DFT results

formula, symmetry, method, remark, highest optical phonon frequency at Γ [cm^-1]
CdCsAs, No. 12, r2SCAN+D3(BJ), without LO-TO splitting, 209